* ScTe (P6₃/mmc, hexagonal), ε_biax = +1.6% in the (0001) plane, all other strains zero: PET-OMat-S (machine-learned potential) strain energy 5.462 meV atom⁻¹, average in-plane normal stress (+ tensile, − compressive) 2.048 GPa
* NbPt₂Cu (Pmmm, orthorhombic), same cell size and shape as WPt₂Cu: PET-OMat-S (machine-learned potential) lowest zone-center optical phonon frequency (negative if imaginary) 96.96 cm⁻¹
* RhCu₇ (P4/mmm, tetragonal): GFN1-xTB (tight binding) (remark: without LO-TO splitting) ω_max(Γ) 162 cm⁻¹
* Ca2AgAl7 (P-4m2): DFT-r2SCAN ρ_ph(300 K) in the ab plane 10.20 μΩ·cm, e-ph resistivity at 300 K (I ∥ c) 92.48 μΩ·cm, λ 0.219, electronic mean free path at T = 300 K 16.57 nm